{"compound": "non-crystalline In–Ga–Zn oxide with [In]:[Ga]:[Zn] = 1:1:4", "system": "O atom (bonded to 4 Zn; 3.16 Å from the defect) at interstitial H (charge +1; as a hydroxyl; nearest metals Zn at 2.4 Å, Zn at 2.4 Å, Zn at 2.5 Å, Zn at 2.7 Å and In at 2.7 Å)", "method": "HSE06 on r2SCAN geometries", "remark": "such values missed their lab check; a learned potential made the glass; the sign means little, as η is near 1", "electric quadrupole coupling constant C_Q of the O-17 nucleus [MHz]": 2.11}
{"compound": "amorphous Ga2O3", "system": "O atom (bonded to 3 Ga; 2.60 Å from the defect) at an O vacancy (charge +2; the missing O was bonded to 3 Ga; nearest metals Ga at 1.7 Å, Ga at 2.0 Å, Ga at 2.8 Å, Ga at 3.3 Å and Ga at 3.3 Å)", "method": "LAK on r2SCAN geometries", "remark": "such values missed their lab check; a learned potential made the glass; includes a lasting rearrangement of the glass", "electric quadrupole coupling constant C_Q of the O-17 nucleus [MHz]": 5.29}
{"compound": "amorphous In-Zn oxide (In:Zn = 2:1)", "system": "O atom (bonded to 4 In; 2.59 Å from the defect) at interstitial H (charge -1; as H on metal; nearest metals In at 1.8 Å, In at 1.8 Å, In at 3.2 Å, In at 3.5 Å and In at 3.6 Å)", "method": "r²SCAN", "remark": "such values missed their lab check; a learned potential made the glass; usually not the lowest form at this charge; includes a lasting rearrangement of the glass", "electric quadrupole coupling constant C_Q of the O-17 nucleus [MHz]": -1.36, "quadrupolar asymmetry parameter ηQ": 0.24}
{"compound": "amorphous Ga-Zn-O with Ga:Zn = 2:1", "system": "O atom (bonded to 4 Zn at 1.89 to 2.07 Å), non-defective cell, melt-quench realization 7", "method": "HSE06 on r2SCAN geometries", "remark": "such values missed their lab check; a learned potential made the glass", "electric quadrupole coupling constant C_Q of the O-17 nucleus [MHz]": -3.65}
{"compound": "amorphous Ga-Zn-O with Ga:Zn = 5:1", "system": "O atom (bonded to 3 Ga; 3.53 Å from the defect) at an O vacancy (charge +2; the missing O was bonded to 3 Ga; nearest metals Ga at 1.9 Å, Ga at 2.2 Å, Ga at 2.3 Å, Ga at 3.0 Å and Ga at 3.5 Å)", "method": "LAK on r2SCAN geometries", "remark": "such values missed their lab check; a learned potential made the glass", "electric quadrupole coupling constant C_Q of the O-17 nucleus [MHz]": 3.76}
{"compound": "amorphous In-Ga-Zn oxide (In:Ga:Zn = 5:1:6)", "system": "O atom (bonded to 2 In and 2 Zn; 3.82 Å from the defect) at interstitial H (charge -1; as a hydroxyl; nearest metals In at 2.7 Å, Zn at 2.7 Å, Ga at 2.8 Å, Zn at 2.8 Å and Zn at 3.3 Å)", "method": "HSE06 on r2SCAN geometries", "remark": "such values missed their lab check; a learned potential made the glass; it may ionize in a larger cell; metals trap two of the electrons, and in HSE06 such forms are almost never as stable as charge +1", "electric quadrupole coupling constant C_Q of the O-17 nucleus [MHz]": -2.26}
{"compound": "amorphous In-Ga-Zn oxide (In:Ga:Zn = 1:3:6)", "system": "O atom (bonded to 1 Ga and 3 Zn at 1.97 to 2.05 Å), defect-free, quenched sample 7", "method": "r²SCAN", "remark": "such values missed their lab check; a learned potential made the glass", "electric quadrupole coupling constant C_Q of the O-17 nucleus [MHz]": -2.18, "quadrupolar asymmetry parameter ηQ": 0.57}
{"compound": "non-crystalline In–Ga–Zn oxide with [In]:[Ga]:[Zn] = 4:1:1", "system": "O atom (bonded to 2 In and 2 Ga; 2.93 Å from the defect) at an O vacancy with one H 2.6 Å away (charge -1; as H on metal; the missing O was bonded to 3 In and 1 Zn; the metals nearest to the vacant site are Ga at 1.7 Å, In at 1.7 Å, In at 2.5 Å, In at 2.9 Å and Zn at 3.2 Å)", "method": "r²SCAN", "remark": "such values missed their lab check; a learned potential made the glass; metals trap two of the electrons, and in HSE06 such forms are almost never as stable as charge +1", "electric quadrupole coupling constant C_Q of the O-17 nucleus [MHz]": 3.41, "quadrupolar asymmetry parameter ηQ": 0.67}
{"compound": "amorphous In-Ga oxide (In:Ga = 2:1)", "system": "O atom (bonded to 2 In and 1 Ga; 2.59 Å from the defect) at an O vacancy (charge 0; the missing O was bonded to 4 In; nearest metals In at 1.8 Å, In at 1.9 Å, In at 2.4 Å, In at 2.5 Å and Ga at 3.5 Å)", "method": "r²SCAN", "remark": "such values missed their lab check; a learned potential made the glass", "electric quadrupole coupling constant C_Q of the O-17 nucleus [MHz]": 6.07, "quadrupolar asymmetry parameter ηQ": 0.74}
{"compound": "amorphous InGaZnO4 of low density (5.53 g/cm³)", "system": "O atom (bonded to 1 Ga and 3 Zn; 2.66 Å from the defect) at interstitial H (charge +1; as a hydroxyl; nearest metals Ga at 2.3 Å, Zn at 2.4 Å, Zn at 2.5 Å, Zn at 2.5 Å and Ga at 2.9 Å)", "method": "HSE06 on r2SCAN geometries", "remark": "such values missed their lab check; a learned potential made the glass", "electric quadrupole coupling constant C_Q of the O-17 nucleus [MHz]": 3.51}
{"compound": "amorphous Ga-Zn-O with Ga:Zn = 1:1", "system": "O atom (bonded to 2 Ga and 1 Zn; 2.78 Å from the defect) at interstitial H (charge -1; as H on metal; nearest metals Ga at 1.6 Å, Zn at 2.1 Å, Ga at 2.9 Å, Zn at 3.0 Å and Zn at 3.3 Å)", "method": "HSE06 on r2SCAN geometries", "remark": "such values missed their lab check; a learned potential made the glass; usually not the lowest form at this charge", "electric quadrupole coupling constant C_Q of the O-17 nucleus [MHz]": 6.14}
{"compound": "amorphous Ga-Zn-O with Ga:Zn = 1:5", "system": "O atom (bonded to 1 Ga and 3 Zn; 2.58 Å from the defect) at an O vacancy holding two H (charge 0; as two H on metals; the missing O was bonded to 4 Zn; nearest metals Zn at 2.0 Å, Zn at 2.1 Å, Zn at 2.4 Å, Zn at 2.8 Å and Zn at 2.9 Å)", "method": "r²SCAN", "remark": "such values missed their lab check; a learned potential made the glass; includes a lasting rearrangement of the glass", "electric quadrupole coupling constant C_Q of the O-17 nucleus [MHz]": 2.88, "quadrupolar asymmetry parameter ηQ": 0.83}